Simulation summary

At the rev-vdW-DF2 level, N$_{2}$H$_{4}$* → NH$_{2}$NH* + H* on Rh(111) with 1.3 hfac ligands per nm² preadsorbed (1.57 nm² cell, hfac: hexafluoroacetylacetonate) shows a length of the breaking N-H bond in the transition state of 1.64 Å, a magnitude of the TS imaginary frequency with the slab atoms held fixed of 761 1/cm, a q$_{Bader}$(ads) at the TS of 0.09 e and a ΔE$_{ZPE}$‡ for the forward reaction of -0.24 eV.